First-principles data

r2SCAN ΔSCF on r2SCAN+rVV10 geometries gives a surface Rh atom (bonded to 9 Rh, and to B of the adsorbate; 0.1 Å below the adsorbate-free surface's top heavy atom) beside intact adsorbed BCl3 on adsorbate-free Rh(111) (surface coverage 1.01 nm⁻²) (remark: its lab check passed, but had no case like this; at best metastable, as a reacted form is lower) a core-level Rh 3d5/2 binding energy (from the Fermi level, calibrated to one measured line) of 307.05 eV, a core-level Rh 3d5/2 binding-energy shift (relative to the substrate's own line) of -0.17 eV, an initial-state part of the Rh 3d5/2 shift (relative to the substrate's own line) of -0.54 eV and a final-state (screening) part of the Rh 3d5/2 shift (relative to the substrate's own line) of 0.37 eV.